Simulation summary

crystal  symmetry  theory  remark  result  expt.
Ba₂Mg₅Ag₅  Pmmm, no. 47  r²SCAN  -  volumetric mass density 5.21 g/cm3; energy relative to competing phases 33 meV/atom; cohesive energy 2.43 eV per atom; density of states at the Fermi energy 0.46 per eV per atom  -
Bi₄Ti₃O₁₂  I-43d, no. 220  r²SCAN  -  volumetric mass density 6.19 g/cm3; energy relative to competing phases 35 meV/atom; cohesive energy 5.25 eV per atom  Bi4Ti3O12 (orthorhombic, Aea2): density = 7.85 g/cm³
NdTa₂₆C₂₇  Fm-3m, no. 225  r²SCAN  4f levels left out  calculated bandgap energy 0.00 eV  -
Sc₅Ti₂B₈C₂H₂  R-3m, no. 166  r²SCAN  -  magnetic moment per atom 0.00 μB per atom  -